First-principles data

With rVV10, we obtain for ReSTe (No. 187) (remark: without LO-TO splitting) a highest phonon wavenumber at q = 0 (without LO–TO splitting) of 365 cm-1.
With DFT-r2SCAN, we obtain for Mg₂GeSe₄ (No. 121) (remark: without LO-TO splitting) a highest phonon wavenumber at q = 0 (without LO–TO splitting) of 290 cm-1.